At the HISS level, an Ag interstitial defect in α-quartz SiO2 (P3_221) (N↑ − N↓ equivalent to 0 μB at q = +1 and 1 μB at q = 0) (remark: one charge is never the lowest (negative U)) shows a configuration-coordinate difference ΔQ between the q = +1 and q = 0 equilibrium geometries of 11.43 amu^½ Å and a max. atomic displacement, +1/0 of 0.91 angstrom.
At the PBEsol on r2SCAN geometries level, an Mg atom inserted into amorphous Ti42Si8N50 (relaxation started from the biggest holes in the network, averaged over sites) (remark: the same calculation in r2SCAN missed its lab check; a learned potential made the glass; single hops understate the barrier to diffusion) shows a minimum migration energy for one hop of 1.41 eV and a dissolution energy at the saddle point of the lowest-barrier hop, relative to bulk Mg of 0.64 eV.
According to DFT-r2SCAN, slip along [110] on the (001) plane of CoSi (P2_13) (d = 1.28 Å between the atomic planes on either side of the cut) (remark: not checked against measurements; a lower, probably false magnetic state was set aside; this method probably overstates the magnetism) has an unstable stacking-fault energy, relaxed only along the normal of 2831 mJ/m² and a position of the unstable stacking fault as a fraction of the slip vector (normal relaxation only) of 0.69.
According to HISS, interstitial Ta in monoclinic HfO2 (P21/c) (net spin 0 μB at charge +5 and 1 μB at charge +4) (remark: the same atoms are lower as another defect; an unsure charge correction; the host also self-traps holes; such barriers missed their lab check, and real ones can be far lower) has a classical barrier for hole capture at charge state +4 (configuration-coordinate diagram) of 0.78 eV and a Marcus activation energy for hole capture by the defect in charge state +4 of 0.69 eV.
According to RPBE//rev-vdW-DF2, CH3CHOH(ads) → CH3CHO(ads) + H(ads) on the Ir(111) surface has an energy barrier for the surface reaction from the adsorbed initial state of 0.75 eV.
According to ωB97M-V//ωB97X-D3(BJ), gaseous AlBr3(NCMe) (name: (acetonitrile)tribromoaluminium) has a Br 4p character of the orbital vacated on vertical ionization of 100 % and an rms radius of the hole orbital for vertical ionization of 2.5 angstrom.
At the HSE06 on r2SCAN+rVV10 geometries level, La-substituted wurtzite Al0.75Sc0.25N (8.33% cation-site substitution) ((0001) layer, +2% biaxial strain, one quasi-random Al32Sc12La4N48 structure, lowest polarization-inversion path found with no constraint on the path, 48 formula units) (remark: not checked against measurements) shows a switching barrier E_b of 47.6 meV per formula unit.
At the DFT-HSE06 level, substitutional N on the O site in polar orthorhombic ZrO2 (at the 4a Wyckoff position, nearest neighbours 3 Zr + 1 O, d_avg = 2.23 Å, Δμ_i = 0 for all exchanged species, referenced to the pure elements) (remark: an unsure finite-size correction; not checked against measurements) shows a defect formation energy of the +5 charge state for E_F at the valence band edge of -1.72 eV.
According to scalar-relativistic r2SCAN, an isolated Ti⁰–Cu⁰ atom pair (copper projectile, titanium target at rest, energies in the laboratory system, classical scattering by the repulsive branch of the lowest state identified) (remark: not checked against measurements) has a −(1/N)(dE/dx)_n at E = 233 eV of 362 eV Å², a −(1/N)(dE/dx)_n at E = 698 eV of 660 eV Å², a −(1/N)(dE/dx)_n at E = 2328 eV of 1170 eV Å² and a −(1/N)(dE/dx)_n at E = 6983 eV of 1820 eV Å².
At the DFT-r2SCAN level, S on Ag's site in Ag (Fm-3m) shows a relaxation volume in a 216-site supercell of 1.8 Å^3, a shortest defect–Ag distance of 2.92 angstrom and a net atomic charge of the S defect atom from Bader analysis of -0.69 e.
At the r2SCAN on r2SCAN+rVV10 geometries level, the reaction Si-H + H2 → Si-H + H2 of one molecule with one Si-H bond in a-SiN:H with 20 at.% H (Si44N62H26 model) (one representative 1.48 Å bond, attacked Si coordinated by 1 H and 3 N, leaving H by 1 Si) (remark: the same calculation in r2SCAN+rVV10 missed its lab check on reaction energies; the glass is a bond-switching model; an exchange, so it measures only a rearrangement of the glass) shows a final-state energy relative to the free reactant molecule and pristine glass (by-product in the gas phase, negative if exoergic) of 0.00 eV.
At the transition-state theory on ωB97M-V//r2SCAN+rVV10 level, the etch step (*Si)2(*SiH)GeF + HF(g) + H2O(g) → (*Si)2GeF2 + *SiH2 + H2O(g) (HF breaking the Ge-Si dimer bond, with H2O as the proton's relay) on Si0.5Ge0.5(100)-(2×1) with one H per dimer atom (site with one Ge atom initially bonded to one F (1.76 Å) and three Si (2.40, 2.41, 2.45 Å), 1.22 nm² surface cell) (remark: r2SCAN+rVV10 missed its lab check on barriers; one random arrangement of the alloy) shows a log10 k_ads→TS (s⁻¹) at 25 °C, adsorbed state as reactant of -15.6, a log10 k_ads→TS (s⁻¹) at 250 °C, adsorbed state as reactant of -3.9 and a log10 k_ads→TS (s⁻¹) at 600 °C, adsorbed state as reactant of 2.3.
At the RPBE//rev-vdW-DF2 level, the reaction Al(CH3)ClF* → Al(CH3)F* + Cl* on Al-terminated γ-TiAl(110) (remark: this method puts whole depositions too far uphill) shows a reaction energy with each species adsorbed separately of 0.20 eV.
At the optB88-vdW//r2SCAN+rVV10 level, the reaction EtOH → OEt* + H* (by O-H scission; EtOH = ethanol) on amorphous Ta2O5 with 4.7 OH/nm² (in-plane cell area 1.27 nm²) (remark: not checked against measurements; one patch of a glass that a learned potential made; the slab has a lower form) shows a reaction energy with the products still adsorbed, referenced to the separated reactants of -1.06 eV.
According to DD-RSH-CAM, a Co interstitial defect in 3R-MoS2 (remark: a lower state may be missing; a further charge may be stable; this method missed its lab check) has an upper limit of the stable charge-state range of 2 e and a lowest stable charge state of 0.00 e.
According to DFT-r2SCAN, CaZn5 (P6/mmm) (remark: not checked against measurements) has a Ca s contribution to the projected density of states at the Fermi level of 5 %, a Ca p-orbital share of the PDOS at E_F of 3 %, a Ca d contribution to the projected density of states at the Fermi level of 17 %, a Zn s contribution to the projected density of states at the Fermi level of 14 %, a Zn p-orbital share of the PDOS at E_F of 58 % and a Zn d contribution to the projected density of states at the Fermi level of 2 %.